Computed values

| crystal | functional | remark | result |
|---|---|---|---|
| the reaction CHNH2* → CNH2* + H* on Ru(0001) | harmonic transition-state theory on RPBE//rev-vdW-DF2 | - | log10 of the rate constant of the forward reaction in s⁻¹ at 200 °C 12.5; log10 of the rate constant of the forward reaction in s⁻¹ at 300 °C 12.7; log10 of the rate constant of the forward reaction in s⁻¹ at 400 °C 12.8; log₁₀(k_−1/s⁻¹), reverse step, per site with θ = 1 for each reacting adsorbate, T = 300 °C 6.7 |
| the reaction Al(CH3)2Br* → Al(CH3)Br* + CH3* on Mo(321) | harmonic transition-state theory on RPBE//rev-vdW-DF2 | the saddle is mainly another motion than the bond's breaking; further bonds break past the saddle | log10 of the rate constant of the forward reaction in s⁻¹ at 200 °C 13.0; log10 of the rate constant of the forward reaction in s⁻¹ at 300 °C 13.1; log10 of the rate constant of the forward reaction in s⁻¹ at 400 °C 13.1; log₁₀(k_−1/s⁻¹), reverse step, per site with θ = 1 for each reacting adsorbate, T = 300 °C 7.6; log₁₀ of the surface reaction probability per collision from the gas phase at 300 °C 0.0 |
| CCHCHC* + O* → CCHCC* + OH* on Rh(211) | harmonic transition-state theory on RPBE//rev-vdW-DF2 | the barrier may be too low, as DFT didn't follow the whole path | log10(kf/s⁻¹) at 200 °C, per site at unit coverages -2.6; log10(kf/s⁻¹) at 300 °C, per site at unit coverages 0.1; log10(kf/s⁻¹) at 400 °C, per site at unit coverages 2.1; log₁₀(k_−1/s⁻¹), reverse step, per site with θ = 1 for each reacting adsorbate, T = 300 °C 3.9 |
| the reaction BHN(C(CH3)(NCH3))(CH3)* → BN(C(CH3)(NCH3))(CH3)* + H* on Ir(111) | harmonic transition-state theory on rev-vdW-DF2 | this method missed its lab check on barriers | log10 of the rate constant of the forward reaction in s⁻¹ at 200 °C 13.0; log10 of the rate constant of the forward reaction in s⁻¹ at 300 °C 13.1; log10 of the rate constant of the forward reaction in s⁻¹ at 400 °C 13.1; log₁₀(k_−1/s⁻¹), reverse step, per site with θ = 1 for each reacting adsorbate, T = 300 °C 6.7 |
| reaction Si2H6* → 2 SiH3* on Si-terminated C49-TiSi2(021) (axes a < c < b) | harmonic transition-state theory on r²SCAN+rVV10//rev-vdW-DF2 | the same calculation in rev-vdW-DF2 missed its lab check on barriers; the path may rise further; only an estimate, as no saddle converged; further bonds break past the saddle | log10 of the rate constant of the forward reaction in s⁻¹ at 200 °C 10.4; log10 of the rate constant of the forward reaction in s⁻¹ at 300 °C 10.7; log10 of the rate constant of the forward reaction in s⁻¹ at 400 °C 10.9; log₁₀(k_−1/s⁻¹), reverse step, per site with θ = 1 for each reacting adsorbate, T = 300 °C -4.1; log₁₀ of the surface reaction probability per collision from the gas phase at 300 °C -2.5 |
| conversion of adsorbed Ti(N(CH3)2)2Cl2 and Al(CH3)3 species into adsorbed Ti(N(CH3)2)2Cl and Al(CH3)3Cl species on γ-TiAl(110) with Al termination | harmonic transition-state theory on rev-vdW-DF2 | this method missed its lab check on barriers; the saddle is only one stage's, and another may be higher; DFT didn't follow the whole path | log10(kf/s⁻¹) at 200 °C, per site at unit coverages 5.7; log10(kf/s⁻¹) at 300 °C, per site at unit coverages 7.2; log10(kf/s⁻¹) at 400 °C, per site at unit coverages 8.3; log₁₀(k_−1/s⁻¹), reverse step, per site with θ = 1 for each reacting adsorbate, T = 300 °C 9.2 |
| CH3CH2OH* + Cl* → CH3CH2O* + HCl* on W(110) | harmonic transition-state theory on r²SCAN+rVV10//rev-vdW-DF2 | the same calculation in rev-vdW-DF2 missed its lab check on barriers; a lower path, on which other bonds change too, may exist | log10(kf/s⁻¹) at 200 °C, per site at unit coverages -1.4; log10(kf/s⁻¹) at 300 °C, per site at unit coverages 1.3; log10(kf/s⁻¹) at 400 °C, per site at unit coverages 3.2; log₁₀(k_−1/s⁻¹), reverse step, per site with θ = 1 for each reacting adsorbate, T = 300 °C 7.7 |
| NO(a) → N(a) + O(a) dissociation step on the Al-terminated RuAl(100) facet | harmonic transition-state theory on optB88-vdW//rev-vdW-DF2 | the same calculation in rev-vdW-DF2 missed its lab check on barriers | log10 of the rate constant of the forward reaction in s⁻¹ at 200 °C 13.0; log10 of the rate constant of the forward reaction in s⁻¹ at 300 °C 13.1; log10 of the rate constant of the forward reaction in s⁻¹ at 400 °C 13.1; log₁₀(k_−1/s⁻¹), reverse step, per site with θ = 1 for each reacting adsorbate, T = 300 °C -4.1 |